Crystal	Space group	System	Method	Result
RaAc2Sn2GeO10	P4/mmm	-	HSE06 hybrid DFT	E_f -2.40 eV per atom
Sr2Mg3Hg	R-3m	-	r2SCAN meta-GGA	atomic volume 29.4 Å3/atom
Ga6Ge2SiS3	I-42d, no. 122	-	r2SCAN meta-GGA	low-frequency dielectric constant 14.8
Rb2Cd5O6	P2/c, no. 13	temperature: 300	Boltzmann equation in PET-MAD, on a structure that the potential relaxed and DFT didn't	average lattice thermal conductivity at 300 K from the Boltzmann transport equation with a machine-learned potential 1.13 W/mK; κL along the highest-κL direction (BTE, MLIP, 300 K) 1.28 W/mK; lattice thermal conductivity along the least conductive direction at 300 K (BTE, machine-learned potential) 1.04 W/mK; κL anisotropy (max/min) at 300 K from the phonon BTE with an ML potential 1.22; MLIP-BTE average κ_lat at 300 K with no isotope scattering 1.13 W/mK; mean relative phonon linewidth at 300 K (BTE, machine-learning potential) 4.2 %